r2SCAN + spin-orbit coupling run on Li3AgSe2 (space group Ibam, no. 72) finished: spin-splitting energy ΔE (VB) = 0.00 meV, VB spin-splitting coefficient α = 0.00 eV Å, spin-orbit-induced spin splitting in the conduction band = 0.00 meV, coefficient α of the linear-in-k spin splitting in the conduction band = 0.00 eV Å
r2SCAN + spin-orbit coupling run on LiBaYS3 (space group Cmcm, no. 63) finished: spin-splitting energy ΔE (VB) = 0.00 meV, VB spin-splitting coefficient α = 0.00 eV Å, spin-orbit-induced spin splitting in the conduction band = 0.00 meV, coefficient α of the linear-in-k spin splitting in the conduction band = 0.00 eV Å
r2SCAN + spin-orbit coupling run on CaHfBr6 (space group P-31m, no. 162) finished: spin-splitting energy ΔE (VB) = 0.00 meV, VB spin-splitting coefficient α = 0.00 eV Å, spin-orbit-induced spin splitting in the conduction band = 0.00 meV, coefficient α of the linear-in-k spin splitting in the conduction band = 0.00 eV Å
r2SCAN + spin-orbit coupling run on FeTeS (space group Pmn21) finished: spin-splitting energy ΔE (VB) = 0.00 meV, spin-orbit-induced spin splitting in the conduction band = 5 meV, coefficient α of the linear-in-k spin splitting in the conduction band = 0.20 eV Å
r2SCAN + spin-orbit coupling run on K2PbHfTe4 (space group P2/m, no. 10) finished: spin-splitting energy ΔE (VB) = 0.00 meV, VB spin-splitting coefficient α = 0.00 eV Å, spin-orbit-induced spin splitting in the conduction band = 0.00 meV, coefficient α of the linear-in-k spin splitting in the conduction band = 0.00 eV Å
r2SCAN + spin-orbit coupling run on C15H8F5NO3 (space group P2_1, no. 4) finished: spin-splitting energy ΔE (VB) = 0.00 meV, spin-orbit-induced spin splitting in the conduction band = 0.00 meV
r2SCAN + spin-orbit coupling run on C10H13NO5Rh (space group P-1, no. 2) finished: spin-splitting energy ΔE (VB) = 0.00 meV, VB spin-splitting coefficient α = 0.00 eV Å, spin-orbit-induced spin splitting in the conduction band = 0.00 meV, coefficient α of the linear-in-k spin splitting in the conduction band = 0.00 eV Å
r2SCAN + spin-orbit coupling run on C34H42Si4 (space group P-1, no. 2) finished: spin-splitting energy ΔE (VB) = 0.00 meV, VB spin-splitting coefficient α = 0.00 eV Å, spin-orbit-induced spin splitting in the conduction band = 0.00 meV, coefficient α of the linear-in-k spin splitting in the conduction band = 0.00 eV Å
r2SCAN + spin-orbit coupling run on C18H13BrN2O (space group P-1, no. 2) finished: spin-splitting energy ΔE (VB) = 0.00 meV, VB spin-splitting coefficient α = 0.00 eV Å, spin-orbit-induced spin splitting in the conduction band = 0.00 meV, coefficient α of the linear-in-k spin splitting in the conduction band = 0.00 eV Å
r2SCAN + spin-orbit coupling run on Ba2H2BrCl (space group P4mm) finished: spin-splitting energy ΔE (VB) = 7 meV, VB spin-splitting coefficient α = 0.06 eV Å, spin-orbit-induced spin splitting in the conduction band = 0.00 meV
r2SCAN + spin-orbit coupling run on Cs2Tl2ZnF6 (space group C2/m, no. 12) finished: spin-splitting energy ΔE (VB) = 0.00 meV, VB spin-splitting coefficient α = 0.00 eV Å, spin-orbit-induced spin splitting in the conduction band = 0.00 meV, coefficient α of the linear-in-k spin splitting in the conduction band = 0.00 eV Å
r2SCAN + spin-orbit coupling run on LuAuS2 (space group P6_3/mmc, no. 194) finished: spin-splitting energy ΔE (VB) = 0.00 meV, VB spin-splitting coefficient α = 0.00 eV Å, spin-orbit-induced spin splitting in the conduction band = 0.00 meV, coefficient α of the linear-in-k spin splitting in the conduction band = 0.00 eV Å
r2SCAN + spin-orbit coupling run on barium orthosilicate (space group P2_1/m, no. 11) finished: spin-splitting energy ΔE (VB) = 0.00 meV, VB spin-splitting coefficient α = 0.00 eV Å, spin-orbit-induced spin splitting in the conduction band = 0.00 meV, coefficient α of the linear-in-k spin splitting in the conduction band = 0.00 eV Å
r2SCAN + spin-orbit coupling run on Zn3SnS2F6 (space group P-3m1) finished: spin-splitting energy ΔE (VB) = 0.00 meV, VB spin-splitting coefficient α = 0.00 eV Å, spin-orbit-induced spin splitting in the conduction band = 0.00 meV, coefficient α of the linear-in-k spin splitting in the conduction band = 0.00 eV Å
r2SCAN + spin-orbit coupling run on Fr4KLiGa2F12 (space group R-3m, no. 166) finished: spin-splitting energy ΔE (VB) = 0.00 meV, VB spin-splitting coefficient α = 0.00 eV Å, spin-orbit-induced spin splitting in the conduction band = 0.00 meV, coefficient α of the linear-in-k spin splitting in the conduction band = 0.00 eV Å
r2SCAN + spin-orbit coupling run on RbLuP2O7 (space group P2_1/c, no. 14) finished: spin-splitting energy ΔE (VB) = 0.00 meV, VB spin-splitting coefficient α = 0.00 eV Å, spin-orbit-induced spin splitting in the conduction band = 0.00 meV, coefficient α of the linear-in-k spin splitting in the conduction band = 0.00 eV Å
r2SCAN + spin-orbit coupling run on Tl3LaY2Te6 (space group C2/m, no. 12) finished: spin-splitting energy ΔE (VB) = 0.00 meV, VB spin-splitting coefficient α = 0.00 eV Å, spin-orbit-induced spin splitting in the conduction band = 0.00 meV, coefficient α of the linear-in-k spin splitting in the conduction band = 0.00 eV Å
r2SCAN + spin-orbit coupling run on C4H10O2SSn (space group Pnma) finished: spin-splitting energy ΔE (VB) = 0.00 meV, VB spin-splitting coefficient α = 0.00 eV Å, spin-orbit-induced spin splitting in the conduction band = 0.00 meV, coefficient α of the linear-in-k spin splitting in the conduction band = 0.00 eV Å
r2SCAN + spin-orbit coupling run on AgScSe2 (space group P-42_1m, no. 113) finished: spin-splitting energy ΔE (VB) = 0.00 meV, VB spin-splitting coefficient α = 0.10 eV Å, spin-orbit-induced spin splitting in the conduction band = 0.00 meV
r2SCAN + spin-orbit coupling run on KRaLaWO6 (space group F-43m, no. 216) finished: spin-splitting energy ΔE (VB) = 0.00 meV, spin-orbit-induced spin splitting in the conduction band = 0.00 meV
r2SCAN + spin-orbit coupling run on RbSb3Se5 (space group P2_1/c, no. 14) finished: spin-splitting energy ΔE (VB) = 0.00 meV, VB spin-splitting coefficient α = 0.00 eV Å, spin-orbit-induced spin splitting in the conduction band = 0.00 meV, coefficient α of the linear-in-k spin splitting in the conduction band = 0.00 eV Å
r2SCAN + spin-orbit coupling run on 4H-silicon carbide finished: spin-splitting energy ΔE (VB) = 0.00 meV, spin-orbit-induced spin splitting in the conduction band = 0.00 meV
r2SCAN + spin-orbit coupling run on Zr3Au4Sn4 (space group I-42m, no. 121) finished: spin-splitting energy ΔE (VB) = 8 meV, VB spin-splitting coefficient α = 0.27 eV Å, spin-orbit-induced spin splitting in the conduction band = 33 meV, coefficient α of the linear-in-k spin splitting in the conduction band = 0.29 eV Å
r2SCAN + spin-orbit coupling run on C16H6N4O4 (space group P2_1, no. 4) finished: spin-splitting energy ΔE (VB) = 0.00 meV, spin-orbit-induced spin splitting in the conduction band = 0.00 meV